PBE0-D3(BJ)/SMD//B3LYP-D4 predicts that the attack of HF2⁻ on SiF3-OZr(OH)3 (a cluster representing zirconium silicate) that breaks the Si–O bond in water (3 further explicit waters, etchant at 1 mol/L, associative path) (remark: this method missed its lab check; the metal has fewer neighbors than in many solids, so may react far more easily than its film; the metal may hold too few waters; forms with a further bridge, which can be much lower, were left out) has a Gibbs free energy barrier at 25 °C (largest rise from the reactants or any preceding minimum) of 51.6 kJ mol⁻¹ and a log₁₀(k_TST/s⁻¹) per bond (25 °C, [etchant] = 1 M) of 3.8. PBEsol ΔSCF on HSE06 geometries predicts that an O atom (bonded to 3 Zr at 2.08 to 2.19 Å; 2.8 Å from the defect's centre; 4.0 Å into the amorphous ZrO2 from the interface) at an O vacancy (charge +2; 5.5 Å into the amorphous ZrO2 from the interface) in a stack of amorphous ZrO2 on amorphous Al2O3 (remark: atoms' shifts narrowly missed their lab check; one small model of the interface; includes a wider rearrangement of the stack) has an O 1s chemical shift from the average binding energy in the bulk-like region of the amorphous ZrO2 in the absence of the defect of 0.06 eV, an O 1s binding energy shift due to initial-state effects, relative to the line averaged over the interior of the amorphous ZrO2 before the defect is introduced of 0.10 eV and a total minus initial-state O 1s BE shift, both measured from the mean line inside the amorphous ZrO2 with the defect absent of -0.04 eV. DFT-HSE06 gives a V_O–NH complex near the a-Al2O3/β-Ga2O3(-201) interface (1.1 Å into the β-Ga2O3 from interface 1) (remark: one site in one model; the passivant doesn't stay bonded at the defect) an integrated spin density in charge state +1 of 1 μB and a max. Hirshfeld spin per atom (N, q = +1) of 0.78 μB. ωB97X-D3(BJ) gives gaseous SbCl3(OMe2)⁺ (doublet, cation of: trichloro(dimethyl ether)antimony) a Hirshfeld atomic charge of Sb of 0.65 e, a lowest Hirshfeld partial charge on any Cl atom of -0.02 e, a Hirshfeld charge of the most positive chlorine atom of -0.01 e, a Hirshfeld charge on the Me₂O ligand of 0.38 e, a Hirshfeld ρs(Sb) of 0.39 and a minimum Hirshfeld atomic spin population ρs(Cl) of 0.08. ωB97M-V//r²SCAN+rVV10 predicts that the reaction Ga(CH3)3(g) + NH2* → NH(Ga(CH3)2)* + CH4(g) (exchange with a surface group; the two bonds swap partners) at a surface Al atom on otherwise clean AlN(10-10) (a neighbouring N bears H, 1.23 nm² cell) (remark: not checked against measurements; includes a rearrangement after desorption; other bonds change too; the reference surface relaxed to a lower form; the surface rearranged as it relaxed) has an energy needed to release the adsorbed product into the gas phase of -0.33 eV. rev-vdW-DF2 predicts that an ordered monolayer of the alkyne C10H18 (R-C≡CH → RCC* + ½ H2, R = octyl) on bare Ta(110) (5.21 molecules per nm², 2 per cell) has a number of gauche defects in the tails of 0 per cell, an average number of bonds formed with the substrate of 6 per molecule and a mean d(C_mol–Ta_surf) of 2.24 angstrom. r²SCAN+rVV10 predicts that HNMe2 adsorbed on Si(100)-(2×1), with one Br on each dimer atom (coverage 0.85 per nm², intact) (remark: not checked against measurements) has an adsorption energy, defined as E(adsorbate/surface) − E(surface) − E(free adsorbate) of -0.32 eV. harmonic transition-state theory on r²SCAN+rVV10//rev-vdW-DF2 gives the reaction Co(CH3CH(CH3)NCHCNCH(CH3)CH3)* → Co* + CH3CH(CH3)NCHCNCH(CH3)CH3* on Co/Si-terminated CoSi(100) precovered with 12.8 Si per nm² (1.56 nm² cell) (remark: the same calculation in rev-vdW-DF2 missed its lab check on clean surfaces' barriers; the surface itself rearranges; the path may rise further; only an estimate, as no saddle converged; the slab's lower magnetic state isn't used) a log10 of the forward rate coefficient in s⁻¹ at 200 °C of 0.4, a log10 of the forward rate coefficient in s⁻¹ at 300 °C of 2.4 and a log10 of the forward rate coefficient in s⁻¹ at 400 °C of 3.8.